Simulation summary

With r2SCAN+rVV10, we obtain for tBuNH2 adsorbed on bare monoclinic ZrO2(-111) (adsorbed as the whole molecule, 0.75 per square nanometre) a shortest N-Zr bond length between adsorbate and surface of 2.40 Å, a shortest hydrogen bond donated by the adsorbate's N-H group, H···O distance of 2.06 Å, a largest adsorption-induced change in C-N bond length of 0.021 Å and a largest adsorption-induced change in N-H bond length of 0.015 Å.